Calculated properties

DFT (r2SCAN) predicts that orthorhombic Na3Gd(CO3)3 [#40] (300 K) has a κ_L,a of 1.3 W m⁻¹ K⁻¹, a κ_ph ∥ b of 1.2 W m⁻¹ K⁻¹ and a LTC along the c-axis of 1.1 W m⁻¹ K⁻¹. DFT (r2SCAN) gives tetragonal NaAgO [#139] a polaronic hole mass of 6.6 m_e. r²SCAN + spin-orbit coupling gives trigonal YScCo2Ge2 [#164] a magnetocrystalline anisotropy K of -0.12 MJ/m³ and a magneto-crystalline anisotropy energy E_MCA of -0.037 meV per magnetic atom. r²SCAN with HSE06 band edges gives an O(S) center in monoclinic Y2OS2 [#14] (Wyckoff site 4e at 0.18, 0.63, 0.58, growth conditions giving the lowest defect formation energy) a formation energy in the +1 charge state with the Fermi level at the valence band maximum of 1.05 eV and a formation energy in the 0 charge state with the Fermi level at the valence band maximum of 1.37 eV.